Computed values

At the HSE06 hybrid DFT level, Cu replacing Ge (Cu_Ge) in tetragonal GeO2 (charge -1, spin 1, about D2h symmetry, nucleus: Ge with 6 O at 1.84 to 1.92 Å, 2.85 Å from the atom with the most spin, mean of 2 alike) (remark: the isotropic part lacks core polarization) shows a principal HFCC A(⁷³Ge), smallest in magnitude of 4.72 MHz, a ⁷³Ge principal hyperfine coupling constant of intermediate magnitude of 4.81 MHz and a principal component of A(⁷³Ge) with the largest absolute value of 4.97 MHz.